DFT results

DFT-HSE06 run on LaYAuZn [P4mm], neutral Au-on-Y antisite, 32-atom cell finished: density of states N(E) averaged over approximately EF ± 0.4 eV = 0.660 states/eV per atom
DFT-r2SCAN run on indium gallium aluminum selenide InGa2AlSe6 [C2/c, No. 15], (1 1 0) surface, 8.4 Å film finished: conduction band minimum below the vacuum level = 4.4 eV